| Formula | Space group | Case | Method | Remark | Defect formation enthalpy ΔHf [eV] |
|---|---|---|---|---|---|
| CuSr2 | C2/m, monoclinic | neutral oxygen interstitial, 36-atom cell, Cu-rich growth conditions | r2SCAN | - | -5.26 |
| Cs3FO4S | P-43m, cubic | neutral oxygen monovacancy, 36-atom host supercell, chemical potentials taken from the elemental phases | WC | doubtful: it includes the strain energy of another functional's geometry | 2.97 |
| Ge2InNaO6 | C2/c, monoclinic | neutral oxygen monovacancy (3-fold site), 40-atom host supercell, chemical potentials taken from the elemental phases | r2SCAN | - | 3.52 |
| Ir3Pt | P4/mmm, tetragonal | neutral iridium monovacancy (next to 12 Ir), 48-atom cell, Ir-rich growth conditions | r2SCAN | - | 1.67 |
| Ga3GeNi4 | R3, rhombohedral | neutral germanium-on-nickel antisite (next to 6 Ga, 1 Ge and 6 Ni), 32-atom host supercell, chemical potentials taken from the elemental phases | SOGGA | doubtful: it includes the strain energy of another functional's geometry | 2.58 |
| B5Ga2P6Sb | R3m, rhombohedral | neutral phosphorus monovacancy (site 6 of 6), 42-atom host supercell, chemical potentials taken from the elemental phases | r2SCAN | - | 1.68 |
| As5Ga2In4P | P1, triclinic | neutral arsenic self-interstitial, 36-atom host supercell, chemical potentials taken from the elemental phases | PBEsol | - | 2.41 |
| AlNb6Pt | Pm-3, cubic | neutral platinum-on-niobium antisite, 32-atom host supercell, chemical potentials taken from the elemental phases | r2SCAN | - | -1.01 |
| MoVS3Se | Pmm2 | neutral S vacancy (site 2 of 3), 24-atom cell, from the pure elements | vdW-DF2 | doubtful: it includes the strain energy of another functional's geometry | 2.22 |
| HfRaS3 | Amm2, orthorhombic | neutral sulfur self-interstitial, 30-atom host supercell, chemical potentials taken from the elemental phases | r2SCAN | doubtful: it includes the strain energy of another functional's geometry | 3.83 |
| Ca2Cl2NiO10Te4 | P-1, triclinic | neutral tellurium monovacancy (3-fold site), 38-atom host supercell, chemical potentials taken from the elemental phases | HSE06 | doubtful: it includes the strain energy of another functional's geometry | 7.67 |
| Cd4SSe2Te | Amm2, orthorhombic | neutral tellurium self-interstitial, 32-atom host supercell, chemical potentials taken from the elemental phases | HSE06 | - | 1.76 |
| Cu6MgO8 | Fm-3m, cubic | neutral magnesium self-interstitial, 30-atom host supercell, chemical potentials taken from the elemental phases | PBEsol | - | -1.22 |
| Al6As6GaSb | Cm, monoclinic | neutral arsenic monovacancy (site 3 of 6), 42-atom host supercell, chemical potentials taken from the elemental phases | r²SCAN+D3(BJ) | doubtful: it includes the strain energy of another functional's geometry | 4.66 |
| Cu4YZn2 | I4/mmm, tetragonal | neutral copper monovacancy, 28-atom host supercell, chemical potentials taken from the elemental phases | r²SCAN+rVV10 | - | 0.85 |
| FeGaV2 | Ama2, orthorhombic | neutral vanadium monovacancy (site 2 of 2), 32-atom host supercell, chemical potentials taken from the elemental phases | r2SCAN | - | 2.81 |
| Mo2Nb3W3 | Immm, orthorhombic | neutral niobium-on-tungsten antisite (next to 4 Mo, 2 Nb and 2 W), 32-atom host supercell, chemical potentials taken from the elemental phases | HSE06 | doubtful: it includes the strain energy of another functional's geometry | -0.04 |
| Ca3Ga3Ge2Rh | P-62m, hexagonal | neutral germanium-on-gallium antisite, 27-atom host supercell, chemical potentials taken from the elemental phases | HSE06 | doubtful: it includes the strain energy of another functional's geometry | -0.03 |
| AcGeMoO6 | P312, trigonal | neutral molybdenum self-interstitial, 27-atom host supercell, chemical potentials taken from the elemental phases | r2SCAN | doubtful: it includes the strain energy of another functional's geometry | 3.16 |
| ordered Ge0.2Si0.8 | I-4m2, tetragonal | neutral silicon monovacancy (site 1 of 5), 50-atom cell, Si-rich growth conditions | r2SCAN | doubtful: a label or description may not fit the structure that was computed | 3.74 |
| GaAl3P3As | Cm | neutral Cu interstitial, 32-atom cell, from the pure elements | PBEsol | - | 1.70 |
| Sc2AuGa3 | P3m1 | neutral Sc-on-Au antisite, 36-atom cell, from the pure elements | r²SCAN+SOC | doubtful: it includes the strain energy of another functional's geometry | 2.61 |
| BiFO2Pb | P21/m, monoclinic | neutral fluorine monovacancy, 30-atom host supercell, chemical potentials taken from the elemental phases | r2SCAN | - | 4.89 |
| Mo3Ni | Pm-3n | neutral Ni vacancy, 32-atom cell, Mo-rich | optB88-vdW | doubtful: it includes the strain energy of another functional's geometry | 2.67 |